Simulation summary

At the PBEsol (partly with r2SCAN force constants) + T-matrix and Boltzmann transport level, Cu on Ge's site in diamond-cubic Ge (Fd-3m) (charge -3, no free-carrier scattering, 1e20 defects/cm³) (remark: the same calculation in r2SCAN missed its lab check on dopants that give free carriers; from a small supercell, whose images affect the defect strongly; the host's gap nearly or wholly closes in this functional; sensitive to a small gap between the defect's levels) shows a phonon thermal conductivity at 300 K with the defect's mass mismatch but unchanged force constants of 49.7 W m⁻¹ K⁻¹ and a phonon thermal conductivity at 300 K with defect-induced force-constant changes but no mass difference of 31.4 W m⁻¹ K⁻¹.
According to HSE06 (partly with r2SCAN force constants) + T-matrix and Boltzmann transport, Sn substituting for Al in zinc-blende aluminum phosphide (q = +1, without phonon-carrier scattering) (remark: the same calculation in r2SCAN missed its lab check on dopants that give free carriers; the defect's scattering is probably a little low) has a phonon thermal conductivity at 300 K and a defect density of 1 × 10¹⁷ cm⁻³ of 105 W m⁻¹ K⁻¹, a lattice thermal conductivity at 300 K for a defect concentration of 1 × 10¹⁸ cm⁻³ of 101 W m⁻¹ K⁻¹, a κ_lat(300 K) at a defect concentration of 1×10¹⁹ cm⁻³ of 83.3 W m⁻¹ K⁻¹, a κph (T = 300 K, N_def = 1 × 10²⁰ cm⁻³) of 46.5 W m⁻¹ K⁻¹ and a phononic thermal conductivity at 300 K with 1 × 10²¹ defects per cubic centimetre of 15.8 W m⁻¹ K⁻¹.
At the HSE06 (partly with r2SCAN force constants) + T-matrix and Boltzmann transport level, Ba substituting for C in 3C-silicon carbide (charge state +4, free-carrier scattering neglected, defect concentration 1 × 10²⁰ cm⁻³) (remark: the same calculation in r2SCAN missed its lab check on dopants that give free carriers; from a small supercell, whose images affect the defect strongly) shows a phonon thermal conductivity at 300 K with the defect's mass mismatch but unchanged force constants of 188 W m⁻¹ K⁻¹.
At the PBEsol (partly with r2SCAN force constants) + T-matrix and Boltzmann transport level, Be substituting for Zn in rhombohedral indium gallium zinc oxide (ZnInGaO4) (R3m) (ordered model, q = 0, defect density 1e20 cm⁻³, orientational average) (remark: the same calculation in r2SCAN missed its lab check; the real, disordered material conducts heat much less well) shows a phonon thermal conductivity at 300 K with the defect's mass mismatch but unchanged force constants of 21.8 W m⁻¹ K⁻¹ and a phonon thermal conductivity at 300 K with defect-induced force-constant changes but no mass difference of 21.6 W m⁻¹ K⁻¹.
At the PBEsol (partly with r2SCAN force constants) + T-matrix and Boltzmann transport level, W on Al's site in wurtzite AlN (P63mc) (charge +1, 2 unpaired electrons, no free-carrier scattering, 1e20 defects/cm³) (remark: the same calculation in r2SCAN missed its lab check on dopants that give free carriers; the defect's scattering is probably a little low; leaves out scattering by the defect's spin or reorientation) shows an in-plane (⊥ c) lattice thermal conductivity at 300 K of 95.6 W m⁻¹ K⁻¹ and a lattice thermal conductivity along the c axis at 300 K of 100 W m⁻¹ K⁻¹.
At the PBEsol (partly with r2SCAN force constants) + T-matrix and Boltzmann transport level, Mo substituting for B in c-boron phosphide (defect conc. 1E20/cm3, q = +1, 2 unpaired e⁻, excl. free-carrier scattering) (remark: the same calculation in r2SCAN missed its lab check on dopants that give free carriers; leaves out scattering by the defect's spin or reorientation; from a small supercell, whose images affect the defect strongly) shows a phonon thermal conductivity at 300 K with the defect's mass mismatch but unchanged force constants of 151 W m⁻¹ K⁻¹ and a phonon thermal conductivity at 300 K with defect-induced force-constant changes but no mass difference of 167 W m⁻¹ K⁻¹.
At the r2SCAN + T-matrix and Boltzmann transport level, H at an interstitial site in rock-salt magnesium oxide (q = -1, without phonon-carrier scattering) (remark: this method missed its lab check on dopants that give free carriers; the defect's scattering is probably a little low) shows a phonon thermal conductivity at 300 K and a defect density of 1 × 10¹⁷ cm⁻³ of 53.8 W m⁻¹ K⁻¹, a lattice thermal conductivity at 300 K for a defect concentration of 1 × 10¹⁸ cm⁻³ of 53.6 W m⁻¹ K⁻¹, a κ_lat(300 K) at a defect concentration of 1×10¹⁹ cm⁻³ of 51.7 W m⁻¹ K⁻¹, a κph (T = 300 K, N_def = 1 × 10²⁰ cm⁻³) of 40.5 W m⁻¹ K⁻¹ and a phononic thermal conductivity at 300 K with 1 × 10²¹ defects per cubic centimetre of 19.5 W m⁻¹ K⁻¹.
At the HSE06 (partly with r2SCAN force constants) + T-matrix and Boltzmann transport level, a substitutional Ca impurity in cubic diamond (carbon) (q = -2, without phonon-carrier scattering) (remark: the same calculation in r2SCAN missed its lab check on dopants that give free carriers; rough, as it's largely extrapolated to long waves; from a small supercell, whose images affect the defect strongly) shows a phononic thermal conductivity at 300 K with 1 × 10²¹ defects per cubic centimetre of 107 W m⁻¹ K⁻¹.
At the r2SCAN + T-matrix and Boltzmann transport level, F substituting for O in monoclinic hafnium oxide (O site with CN = 3, q = -1, excl. free-carrier scattering, direction-averaged) (remark: this method missed its lab check on dopants that give free carriers; the defect's scattering is probably a little low; the change in the bonds probably reaches beyond the atoms calculated; the host's anharmonic force constants fit less well than usual; sensitive to a small gap between the defect's levels) shows a phonon thermal conductivity at 300 K and a defect density of 1 × 10¹⁷ cm⁻³ of 13.0 W m⁻¹ K⁻¹, a lattice thermal conductivity at 300 K for a defect concentration of 1 × 10¹⁸ cm⁻³ of 13.0 W m⁻¹ K⁻¹, a κ_lat(300 K) at a defect concentration of 1×10¹⁹ cm⁻³ of 12.8 W m⁻¹ K⁻¹, a κph (T = 300 K, N_def = 1 × 10²⁰ cm⁻³) of 11.2 W m⁻¹ K⁻¹ and a phononic thermal conductivity at 300 K with 1 × 10²¹ defects per cubic centimetre of 6.66 W m⁻¹ K⁻¹.
At the r2SCAN + T-matrix and Boltzmann transport level, Er substituting for Si in zinc-blende Ge0.5Si0.5 (F-43m) (ordered structure, charge state -1, off-center Er, free-carrier scattering neglected) (remark: this method missed its lab check on dopants that give free carriers; rough, as it's largely extrapolated to long waves; the real, disordered material conducts heat much less well; rough, as an atom is too loosely held to be harmonic) shows a phononic thermal conductivity at 300 K with 1 × 10²¹ defects per cubic centimetre of 6.18 W m⁻¹ K⁻¹.
At the r2SCAN + T-matrix and Boltzmann transport level, W on Sn's site in rutile SnO2 (P42/mnm) (charge +2, no free-carrier scattering, 1e20 defects/cm³, averaged over directions) (remark: this method missed its lab check on dopants that give free carriers; the defect's scattering is probably a little low; the change in the bonds probably reaches beyond the atoms calculated) shows a κL (300 K, boundary MFP 20 nm) of 9.72 W m⁻¹ K⁻¹, a κL (300 K, boundary MFP 100 nm) of 16.7 W m⁻¹ K⁻¹ and a κL (300 K, boundary MFP 1000 nm) of 25.1 W m⁻¹ K⁻¹.
At the HSE06 (partly with r2SCAN force constants) + T-matrix and Boltzmann transport level, Si substituting for P in ZB indium phosphide (charge state -1, free-carrier scattering neglected, defect concentration 1 × 10²⁰ cm⁻³) (remark: the same calculation in r2SCAN missed its lab check on dopants that give free carriers; the defect's scattering is probably a little low; the change in the bonds probably reaches beyond the atoms calculated) shows a phonon thermal conductivity at 300 K with defect-induced force-constant changes but no mass difference of 55.5 W m⁻¹ K⁻¹.